Computed values

At the DFT-HSE06 level, polar orthorhombic (Pca21) HfO2 with La on 6.25% of the cation sites and F on 3.12% of the anion sites (stress-free, one quasi-random Hf30La2O62F2 cell, single domain, axis 1 the long one and 3 along the polarization as counted from fluorite) (remark: not checked against measurements) shows a piezoelectric constant e33 of -1.35 C/m², a piezoelectric constant e31 of -2.05 C/m², a piezoelectric constant e32 of -1.32 C/m², a piezoelectric constant e15 of -0.36 C/m² and a piezoelectric constant e24 of 0.56 C/m².
At the DFT-HSE06 level, wurtzite-structure GaN with 16.7% of its cation sites occupied by Lu (unstressed single-domain crystal, disorder represented by a single Ga40Lu8N48 quasirandom cell) (remark: not checked against measurements) shows a piezoelectric constant e33 of 1.25 C/m², a piezoelectric constant e31 of -0.50 C/m², a piezoelectric constant e15 of -0.29 C/m² and a piezoelectric constant e31,f of a clamped film of -0.98 C/m².
According to DFT-PBEsol, wurtzite-structure Al0.67Sc0.33N with 16.7% of its cation sites occupied by B ((0001) layer biaxially strained by +2%, one quasi-random Al24Sc16B8N48 structure, one polar domain) (remark: not checked against measurements) has a piezoelectric constant e33 of 3.16 C/m², a piezoelectric constant e31 of -0.49 C/m², a piezoelectric constant e15 of -0.20 C/m² and a piezoelectric constant e31,f of a clamped film of -2.91 C/m².
According to DFT-HSE06, wurtzite-structure Al0.67Sc0.33N with 12.5% of its cation sites occupied by Gd (unstressed single-domain crystal, disorder represented by a single Al26Sc16Gd6N48 quasirandom cell) (remark: not checked against measurements) has a piezoelectric constant e33 of 2.61 C/m², a piezoelectric constant e31 of -0.75 C/m², a piezoelectric constant e15 of -0.25 C/m² and a piezoelectric constant e31,f of a clamped film of -2.50 C/m².
According to r2SCAN+rVV10, polar orthorhombic HfO2 (space group Pca2_1) with 6.25% of the cations replaced by La and 3.12% by Mo (stress-free, one Hf29La2MoO64 SQS, monodomain, 1 = long axis, 3 = polarization direction with fluorite as the nonpolar reference) (remark: not checked against measurements) has a piezoelectric constant e33 of -1.68 C/m², a piezoelectric constant e31 of -2.22 C/m², a piezoelectric constant e32 of -1.65 C/m², a piezoelectric constant e15 of -0.29 C/m² and a piezoelectric constant e24 of 0.66 C/m².
At the r2SCAN+rVV10 level, wurtzite-structure Al0.75Sc0.25N with 8.33% of its cation sites occupied by Y ((0001) layer biaxially strained by +3%, one quasi-random Al32Sc12Y4N48 structure, one polar domain) (remark: not checked against measurements) shows a piezoelectric constant e33 of 3.23 C/m², a piezoelectric constant e31 of -0.67 C/m², a piezoelectric constant e15 of -0.12 C/m² and a piezoelectric constant e31,f of a clamped film of -3.07 C/m².
At the r2SCAN+rVV10 level, Ca/Zr co-substituted wurtzite GaN with cation-site fractions of 8.33% Ca and 8.33% Zr ((0001) layer biaxially strained by -2%, one quasi-random Ga40Ca4Zr4N48 structure, one polar domain) (remark: not checked against measurements) shows a piezoelectric constant e33 of 0.75 C/m², a piezoelectric constant e31 of -0.62 C/m², a piezoelectric constant e15 of -0.47 C/m² and a piezoelectric constant e31,f of a clamped film of -0.88 C/m².
At the DFT-r2SCAN level, polar orthorhombic ZrO2 with Ce substituting for 6.25% of the cations (single-domain (111) epitaxial film at 0% in-plane biaxial strain, single Zr30Ce2O64 SQS, 1 ∥ long axis, 3 ∥ polarization defined relative to the fluorite phase) (remark: not checked against measurements) shows a piezoelectric constant e33 of -1.52 C/m², a piezoelectric constant e31 of -1.90 C/m², a piezoelectric constant e32 of -1.88 C/m², a piezoelectric constant e15 of -0.26 C/m² and a piezoelectric constant e24 of 0.74 C/m².
At the DFT-r2SCAN level, polar orthorhombic HfO2 (space group 29) with cation-site Pr at 12.5% and compensating O vacancies on 3.12% of the O sublattice (stress-free, one Hf28Pr4O62 SQS, monodomain, 1 = long axis, 3 = polarization direction with fluorite as the nonpolar reference) (remark: not checked against measurements; the polar phase is strongly distorted) shows a piezoelectric constant e33 of -0.56 C/m², a piezoelectric constant e31 of -0.63 C/m², a piezoelectric constant e32 of -0.70 C/m², a piezoelectric constant e15 of 0.08 C/m² and a piezoelectric constant e24 of 0.64 C/m².
According to DFT-HSE06, polar orthorhombic (Pca2_1) ZrO2, Y on 12.5% of cation sites, Ti on 6.25% of cation sites, compensating O vacancies on 3.12% of O sites (stress-free, one Zr26Y4Ti2O62 SQS, monodomain, 1 = long axis, 3 = polarization direction with fluorite as the nonpolar reference) (remark: not checked against measurements; the polar phase is strongly distorted) has a piezoelectric constant e33 of -0.46 C/m², a piezoelectric constant e31 of -0.67 C/m², a piezoelectric constant e32 of -0.57 C/m², a piezoelectric constant e15 of 0.01 C/m² and a piezoelectric constant e24 of 0.75 C/m².
According to r2SCAN+rVV10, polar orthorhombic (Pca21) Hf0.5Zr0.5O2 with Sr on 6.25% of the cation sites and compensating vacancies on 3.12% of the O sites (stress-free, one quasi-random Hf15Zr15Sr2O62 cell, single domain, axis 1 the long one and 3 along the polarization as counted from fluorite) (remark: not checked against measurements) has a piezoelectric constant e33 of -1.47 C/m², a piezoelectric constant e31 of -1.22 C/m², a piezoelectric constant e32 of -1.85 C/m², a piezoelectric constant e15 of -0.27 C/m² and a piezoelectric constant e24 of 0.53 C/m².
According to r2SCAN+rVV10, wurtzite-structure GaN with 16.7% of its cation sites occupied by Sb (unstressed single-domain crystal, disorder represented by a single Ga40Sb8N48 quasirandom cell) (remark: not checked against measurements; the gap is narrow, which makes responses unsure) has a piezoelectric constant e33 of 0.19 C/m², a piezoelectric constant e31 of -0.05 C/m², a piezoelectric constant e15 of -0.29 C/m² and a piezoelectric constant e31,f of a clamped film of -0.11 C/m².
According to DFT-HSE06, Be/O co-substituted wurtzite Al0.75Sc0.25N (4.17% of cation sites Be, 4.17% of anion sites O) (unstressed single-domain crystal, disorder represented by a single Al34Sc12Be2N46O2 quasirandom cell) (remark: not checked against measurements) has a piezoelectric constant e33 of 2.32 C/m², a piezoelectric constant e31 of -0.67 C/m², a piezoelectric constant e15 of -0.24 C/m² and a piezoelectric constant e31,f of a clamped film of -1.91 C/m².
At the DFT-r2SCAN level, Zn/Ti co-substituted wurtzite AlN with cation-site fractions of 25% Zn and 25% Ti (unstressed single-domain crystal, disorder represented by a single Al24Zn12Ti12N48 quasirandom cell) (remark: not checked against measurements) shows a piezoelectric constant e33 of 1.50 C/m², a piezoelectric constant e31 of -0.45 C/m², a piezoelectric constant e15 of -0.19 C/m² and a piezoelectric constant e31,f of a clamped film of -1.14 C/m².
At the r2SCAN+rVV10 level, polar orthorhombic Hf0.5Zr0.5O2 (space group 29) with cation-site Sr at 3.12% and compensating O vacancies on 1.56% of the O sublattice (single-domain (001) epitaxial film at -2% in-plane biaxial strain, single Zr16Hf15SrO63 SQS, 1 ∥ long axis, 3 ∥ polarization defined relative to the fluorite phase) (remark: not checked against measurements) shows a piezoelectric constant e33 of -0.97 C/m², a piezoelectric constant e31 of -0.75 C/m², a piezoelectric constant e32 of -1.83 C/m², a piezoelectric constant e15 of -0.04 C/m² and a piezoelectric constant e24 of 0.73 C/m².
At the DFT-r2SCAN level, Sr/Sn co-substituted wurtzite AlN with cation-site fractions of 8.33% Sr and 8.33% Sn (unstressed single-domain crystal, disorder represented by a single Al40Sr4Sn4N48 quasirandom cell) (remark: not checked against measurements) shows a piezoelectric constant e33 of 1.26 C/m², a piezoelectric constant e31 of -0.52 C/m², a piezoelectric constant e15 of -0.39 C/m² and a piezoelectric constant e31,f of a clamped film of -0.94 C/m².
At the DFT (LDA) level, polar orthorhombic (Pca2_1) Hf0.5Zr0.5O2, La on 6.25% of cation sites, Al on 6.25% of cation sites, compensating O vacancies on 3.12% of O sites (stress-free, one Hf14Zr14La2Al2O62 SQS, monodomain, 1 = long axis, 3 = polarization direction with fluorite as the nonpolar reference) (remark: not checked against measurements; the polar phase is strongly distorted) shows a piezoelectric constant e33 of -1.88 C/m², a piezoelectric constant e31 of 2.70 C/m², a piezoelectric constant e32 of -2.70 C/m², a piezoelectric constant e15 of 0.11 C/m² and a piezoelectric constant e24 of 1.04 C/m².
At the DFT-HSE06 level, Li/In co-substituted wurtzite ZnO with cation-site fractions of 4.17% Li and 4.17% In (unstressed single-domain crystal, disorder represented by a single Zn44Li2In2O48 quasirandom cell) (remark: not checked against measurements) shows a piezoelectric constant e33 of 1.23 C/m², a piezoelectric constant e31 of -0.58 C/m², a piezoelectric constant e15 of -0.44 C/m² and a piezoelectric constant e31,f of a clamped film of -1.18 C/m².
At the DFT-PBEsol level, wurtzite-structure Al0.75Sc0.25N with 8.33% of its cation sites occupied by La ((0001) layer biaxially strained by -2%, one quasi-random Al32Sc12La4N48 structure, one polar domain) (remark: not checked against measurements) shows a piezoelectric constant e33 of 2.02 C/m², a piezoelectric constant e31 of -0.72 C/m², a piezoelectric constant e15 of -0.60 C/m² and a piezoelectric constant e31,f of a clamped film of -1.72 C/m².
According to DFT-r2SCAN, wurtzite-structure Al0.67Sc0.33N with 16.7% of its cation sites occupied by Y ((0001) layer biaxially strained by +2%, one quasi-random Al24Sc16Y8N48 structure, one polar domain) (remark: not checked against measurements) has a piezoelectric constant e33 of 3.40 C/m², a piezoelectric constant e31 of -0.73 C/m², a piezoelectric constant e15 of -0.11 C/m² and a piezoelectric constant e31,f of a clamped film of -3.51 C/m².
According to DFT (LDA), Be/Sn co-substituted wurtzite GaN with cation-site fractions of 25% Be and 25% Sn (unstressed single-domain crystal, disorder represented by a single Ga24Be12Sn12N48 quasirandom cell) (remark: not checked against measurements) has a piezoelectric constant e33 of 1.15 C/m², a piezoelectric constant e31 of -0.53 C/m², a piezoelectric constant e15 of -0.28 C/m² and a piezoelectric constant e31,f of a clamped film of -0.88 C/m².
At the DFT-r2SCAN level, Zn/Ti co-substituted wurtzite AlN with cation-site fractions of 16.7% Zn and 16.7% Ti ((0001) layer biaxially strained by +1%, one quasi-random Al32Zn8Ti8N48 structure, one polar domain) (remark: not checked against measurements) shows a piezoelectric constant e33 of 1.82 C/m², a piezoelectric constant e31 of -0.44 C/m², a piezoelectric constant e15 of -0.16 C/m² and a piezoelectric constant e31,f of a clamped film of -1.23 C/m².
According to DFT (LDA), wurtzite-structure Al0.67Sc0.33N with 16.7% of its cation sites occupied by B (unstressed single-domain crystal, disorder represented by a single Al24Sc16B8N48 quasirandom cell) (remark: not checked against measurements) has a piezoelectric constant e33 of 2.87 C/m², a piezoelectric constant e31 of -0.74 C/m², a piezoelectric constant e15 of -0.21 C/m² and a piezoelectric constant e31,f of a clamped film of -2.79 C/m².
At the DFT (LDA) level, polar orthorhombic (Pca21) HfO2 with Si on 6.25% of the cation sites ((111) film at -2% biaxial strain, one quasi-random Hf30Si2O64 cell, single domain, axis 1 the long one and 3 along the polarization as counted from fluorite) (remark: not checked against measurements) shows a piezoelectric constant e33 of -2.22 C/m², a piezoelectric constant e31 of -1.50 C/m², a piezoelectric constant e32 of -1.80 C/m², a piezoelectric constant e15 of -0.24 C/m² and a piezoelectric constant e24 of 1.07 C/m².